Calculated properties

ThOs2P2 (Pnma) / r2SCAN, Reuss's bound at 300 K / bulk modulus in the Reuss approximation at T = 300 K from the r2SCAN meta-GGA: 214.1 GPa
magnesium orthogermanate (Fd-3m) / r2SCAN, Reuss's bound at 300 K / bulk modulus in the Reuss approximation at T = 300 K from the r2SCAN meta-GGA: 169.7 GPa [experiment: bulk modulus 179 GPa (spinel, single crystal, 298 K, adiabatic)]
SrCa3Al6O12 (R3m) / r2SCAN, Reuss's bound at 300 K / bulk modulus in the Reuss approximation at T = 300 K from the r2SCAN meta-GGA: 48.3 GPa
Nd2Zn6Ge3 (P-62m) / r2SCAN, Reuss's bound at 300 K / bulk modulus in the Reuss approximation at T = 300 K from the r2SCAN meta-GGA: 80.3 GPa